Computed values

When substitutional Li on the Si site (LiSi) in hexagonal pentaniobium trisilicide (1 in 12) is calculated with HSE06 (remark: doubtful: the average over energy may be far from the value at the Fermi level itself, and can even change the other way), the density of states within about 0.4 eV of the Fermi level is 0.465 states/eV per atom. When substitutional Ag on the Zn site (AgZn) in cubic ZnAu$_7$ in #225 (1 in 4) is calculated with r2SCAN, the density of states within about 0.4 eV of the Fermi level is 0.288 states/eV per atom. We ran r2SCAN+SOC on tetragonal MoZr$_2$Mg in #123 and found that its density of states within about 0.4 eV of the Fermi level is 0.891 states/eV per atom. We ran r2SCAN on neutral antisite Ta on the Ru sublattice (TaRu) (site 2 of 3) in rhombohedral CuRu$_3$Ta$_2$Ti$_2$ in #160 (32-atom cell) and found that its density of states within about 0.4 eV of the Fermi level is 0.535 states/eV per atom. When tetragonal In$_3$CuPd$_{12}$ in #123 is calculated with LDA, the density of states within about 0.4 eV of the Fermi level is 0.812 states/eV per atom. We ran r2SCAN on substitutional Fe on the Cu site (FeCu) in monoclinic CuRhSe$_4$ in #10 (1 in 4) and found that its density of states within about 0.4 eV of the Fermi level is 0.236 states/eV per atom, its spin polarisation near the Fermi level is -10.46 %, its net spin moment of the cell is 2.943 μB and its largest spin moment on one atom is 2.972 μB. When substitutional Mo on the W site (MoW) (15-fold site) in orthorhombic CoW$_3$B$_3$ in #63 (1 in 18) is calculated with HSE12s, the density of states within about 0.4 eV of the Fermi level is 0.304 states/eV per atom. We ran r2SCAN on a substitutional Pt dopant (PtSn) in α-tin in #227 (1 in 32) and found that its density of states within about 0.4 eV of the Fermi level is 0.240 states/eV per atom. We ran PBEsol on neutral interstitial N (N$_{i}$) in monoclinic AuPt$_5$Mg$_6$ in #10 (24-atom cell) and found that its density of states within about 0.4 eV of the Fermi level is 0.240 states/eV per atom. We ran r2SCAN on a neutral vacancy on the Ga sublattice (v$_{Ga}$) in monoclinic Ga$_2$V$_2$Nb in #12 (30-atom cell) and found that its density of states within about 0.4 eV of the Fermi level is 0.692 states/eV per atom. When a neutral vacancy on the Zr sublattice (VZr) (site 3 of 3) in hexagonal Zr$_2$HfN$_3$ in #187 (48-atom cell) is calculated with PBEsol, the density of states within about 0.4 eV of the Fermi level is 0.259 states/eV per atom. When a neutral vacancy on the Ga sublattice (VGa) (5-fold site) in triclinic Ga$_3$ZnLa in #2 (30-atom cell) is calculated with HSEsol, the density of states within about 0.4 eV of the Fermi level is 0.282 states/eV per atom. We ran AM05 on LaAu5 in P6/mmm and found that its density of states within about 0.4 eV of the Fermi level is 0.550 states/eV per atom. We ran SOGGA on substitutional Ga on the Mg site (GaMg) (site 1 of 4) in tetragonal AlIn$_2$Mg$_9$ in #123 (1 in 36) and found that its density of states within about 0.4 eV of the Fermi level is 0.399 states/eV per atom. We ran HSE12s on a neutral Hf interstitial in Hf2Ta2C3 in P-1 (35-atom cell) and found that its density of states within about 0.4 eV of the Fermi level is 0.258 states/eV per atom. When substitutional Cu on the Rh site (CuRh) in tetragonal RhNb in #123 (1 in 16) is calculated with PBEsol, the density of states within about 0.4 eV of the Fermi level is 0.846 states/eV per atom.